Formula & Space group & Method & Mean distance from the Fe site to its 4 nearest neighbours [Å] \\
\hline
FeNb2Se6 & C2/m & rVV10 & 2.403 \\